yttrium gold antimonide YAuSb [P3m1]; r²SCAN+rVV10; density of electronic states at ε<sub>F</sub> 0.44 per eV per atom
intermetallic Ta<sub>6</sub>Mo<sub>5</sub>Zn [Immm]; DFT (r2SCAN); product of resistivity and electron mean free path along the least favourable axis 15.3 ×10⁻¹⁶ Ω m²
actinium plutonium zirconium oxide AcPuZrO<sub>6</sub> [P-31c]; DFT (r2SCAN); unsigned on-site spin magnetic moment (Pu, w/ SOC) 2.54 μ_B
C<sub>12</sub>H<sub>10</sub>N<sub>2</sub>NiO<sub>4</sub> [C2/c]; r²SCAN+rVV10 shifted to the HSE06 gap; refractive index n<sub>b</sub> at 589 nm 1.64; n(589 nm) at 44° from c 1.65; refractive index at 589 nm in a direction 44° from the a axis 1.75
intermetallic TaIrCuGa [F-43m]; r²SCAN shifted to the HSE06 gap; long-wavelength refractive index 4.60; ε<sub>inf</sub> 21.2; index of refraction at 589 nm 5.34; direct absorption onset at α = 1 μm⁻¹ 1.76 eV; computed optical absorption onset relative to E<sub>g</sub> 0.80 eV; direct absorption onset at α = 10 μm⁻¹ 1.78 eV
intermetallic V<sub>2</sub>W<sub>6</sub>Mo [P-3m1]; DFT (r2SCAN); Drude plasma energy ħΩ_p 6.21 eV; square root of the mean-square Fermi velocity 7.53 ×10⁵ m/s; ρ<sub>0λ</sub> product 10.4 ×10⁻¹⁶ Ω m²; min. plasma freq. 6.16 eV; maximum plasma energy ħω_p 6.24 eV; ρλ product along the best axis 10.4 ×10⁻¹⁶ Ω m²
titanium cobalt phosphide TiCoP [P2<sub>1</sub>/m]; DFT (r2SCAN); shear modulus of elasticity 135 GPa; Young's modulus 338 GPa; negative ratio of transverse to axial strain 0.25; calculated density 6.35 g/cm3; hydrostatic bulk modulus 224 GPa; A<sub>U</sub> 0.05
cesium bismuth zinc fluoride CsBiZnF<sub>6</sub> [P-31c]; r²SCAN shifted to the HSE06 gap + SOC; ordinary refractive index at 589 nm 1.57; refractive index n in the crystallographic c direction at λ = 589 nm 1.53